{"formula": "TiBe2C2", "sg": "P-3m1", "xc": "r²SCAN", "D_calc [g/cc]": 3.67, "E_hull (compound itself excluded from the hull) [meV per atom]": 15, "density of states at the Fermi energy [per eV per atom]": 0.081}
{"formula": "As₂Ir₃P₄", "sg": "P2₁/c, #14", "xc": "r²SCAN", "D_calc [g/cc]": 9.77, "cohesive energy of the solid [eV per atom]": 5.26}
{"formula": "Co₃IrLu₂", "sg": "P6₃/mmc, #194", "xc": "r²SCAN", "D_calc [g/cc]": 12.94, "E_hull (compound itself excluded from the hull) [meV per atom]": 22, "cohesive energy of the solid [eV per atom]": 5.43, "density of states at the Fermi energy [per eV per atom]": 0.50}
{"formula": "Co2TeO6", "sg": "P42/mnm", "xc": "r²SCAN+rVV10", "D_calc [g/cc]": 6.65, "E_hull (compound itself excluded from the hull) [meV per atom]": -43, "cohesive energy of the solid [eV per atom]": 4.55}
{"formula": "F₆Re", "sg": "C2/c, #15", "xc": "r²SCAN+rVV10", "D_calc [g/cc]": 5.35, "E_hull (compound itself excluded from the hull) [meV per atom]": -72, "cohesive energy of the solid [eV per atom]": 4.26, "expt.": "F6Re (cubic, Im-3m): density = 4.06 g/cm³ (crystalline solid)"}
{"formula": "ordered W₀.₇₅Mo₀.₂₅O₂", "sg": "P1, #1", "case": "no spin", "xc": "r²SCAN", "D_calc [g/cc]": 9.75, "cohesive energy of the solid [eV per atom]": 6.41, "density of states at the Fermi energy [per eV per atom]": 0.198}
{"formula": "CuGa₄MnS₈", "sg": "P1, #1", "xc": "GGA-PBEsol", "D_calc [g/cc]": 3.89, "density of states at the Fermi energy [per eV per atom]": 0.28}
{"formula": "LaBr3", "sg": "R-3", "xc": "r²SCAN+D4", "D_calc [g/cc]": 3.84, "E_hull (compound itself excluded from the hull) [meV per atom]": 97, "expt.": "LaBr3 (P63/m): density = 5.07 g/cm³"}
{"formula": "laffittite (AgAsHgS₃)", "xc": "r²SCAN", "D_calc [g/cc]": 5.85, "E_hull (compound itself excluded from the hull) [meV per atom]": 4, "cohesive energy of the solid [eV per atom]": 2.70, "expt.": "density = 6.11 g/cm³ (laffittite)"}
{"formula": "BNbNi", "sg": "Pnma, #62", "xc": "GGA-PBE", "D_calc [g/cc]": 8.10, "E_hull (compound itself excluded from the hull) [meV per atom]": -7, "cohesive energy of the solid [eV per atom]": 6.59, "density of states at the Fermi energy [per eV per atom]": 0.17}
{"formula": "Pd₂Sn₂Sr", "sg": "I4/mmm, #139", "xc": "r²SCAN", "D_calc [g/cc]": 7.48, "cohesive energy of the solid [eV per atom]": 4.02, "density of states at the Fermi energy [per eV per atom]": 0.521}
{"formula": "VSO4·H2O", "sg": "C2/c", "xc": "r²SCAN", "D_calc [g/cc]": 2.99, "cohesive energy of the solid [eV per atom]": 4.52}